CdZn3GeO6 in R3m, rhombohedral, on the lattice of CdZn3SnO6 by DFT-PBEsol → lowest zone-centre optic mode frequency (negative when imaginary) 45.20 cm⁻¹
Sr2IrAuC in P4/mmm by DFT-PBEsol → ρ_0λ within the basal plane 51.48 10⁻¹⁶ Ω m², c-axis resistivity–mean free path product 7.882 10⁻¹⁶ Ω m², Hill-averaged Poisson ratio 0.287, polycrystalline longitudinal sound velocity 3.827 km s⁻¹, polycrystalline transverse sound velocity 2.092 km s⁻¹, Debye temperature Θ_D from the average sound velocity 246.5 K
Ca3AlO4F in I4/mcm, tetragonal by SevenNet-0+D3(BJ) (machine-learned potential) → cell volume per atom 12 A^3/atom
Cu2SiS2Te in Imm2, orthorhombic, at 16 GPa by DFT-PBEsol → calculated direct gap E_g,dir 0.914 eV
Li2TeIBr5 in Cm, monoclinic, -2% uniaxial strain along [100] by ωB97X → calculated direct gap E_g,dir 6.752 eV
BaAgBr3 in C2/m, monoclinic by DFT-PBEsol → calculated band gap E_g 2.7 eV
Mn2CoZn in P4mm, tetragonal, at 2.5 GPa by HSE12s → magnetic moment 2.7 μB per atom
CdHg2In3Sb3O3 in Cm by DFT-r2SCAN → ΔH_f -0.4 eV/atom